Calculated properties

r2SCAN+rVV10 gives Sr-substituted Pbca Hf0.5Zr0.5O2 (antipolar orthorhombic), Sr/(all cations) = 6.25%, compensating O vacancy site fraction = 3.12% (epitaxial constraint: polar phase (111), biaxial strain 0%, orientation of lowest energy for this phase, 1 SQS, Hf15Zr15Sr2O62) an effective coordination of Sr atoms of 6.0, a mean bond length of strontium atoms of 2.465 Å, an effective coordination of Hf atoms of 6.6, a mean bond length of hafnium atoms of 2.126 Å, an effective coordination of Zr atoms of 6.5 and a mean bond length of zirconium atoms of 2.144 Å. r2SCAN+rVV10 gives a rock-salt SrO supercell with 2 of its 16 Sr atoms replaced by Mg (single quasirandom supercell with Cm symmetry at zero stress) (remark: not checked against measurements) a Sr-site ECoN of 5.9, a Δr_max(Sr) from the ideal site of 0.11 Å and a Δr_max(O) from the ideal site of 0.33 Å. r2SCAN+rVV10 predicts that (Sr, Ta) co-doped monoclinic Hf0.5Zr0.5O2 (P21/c) with 6.25% Sr and 12.5% Ta on the cation sites (0 GPa, Hf13Zr13Ta4Sr2O64 quasirandom supercell, single configuration) has an effective coordination of Sr atoms of 6.8, a mean bond length of strontium atoms of 2.378 Å, an effective coordination of O atoms of 3.3 and a mean bond length of oxygen atoms of 2.124 Å.